* In2Se2S [P61, hexagonal]: DFT-r2SCAN Debye mean of the sound speeds 1.85 km/s, highest sound speed in any direction 3.03 km/s, lowest sound speed in any direction 1.54 km/s, acoustic impedance of a polycrystal 14.6 MRayl, least lattice thermal conductivity at 300 K by Cahill's model 0.37 W/(m K)
* ordered ZnTe0.875S0.125 [F-43m, cubic]: a calculation of effective masses (r²SCAN on HSE06's structure, without spin-orbit coupling) holes' distance to the next band at their edge 0.00 eV